Calculated properties

Task: estimate the HSE06+D3(BJ) result for C6H14O5 in #5 (at 3 GPa).
Answer: calculated band gap 7.62 eV

Task: estimate the PBE0 result for Zn4P6N12S in #217 (-4.5% uniaxial strain along [111]).
Answer: calculated smallest valence-to-conduction band gap at the same k-point 6.598 eV